PET-OMat-S (machine-learned potential) predicts that Ta3NiSi4 (Pm) has a bulk modulus of 176 GPa.
PBE predicts that elpasolite Cl6Cs2NaSc has a cell volume per atom of 30.3 Å³ per atom.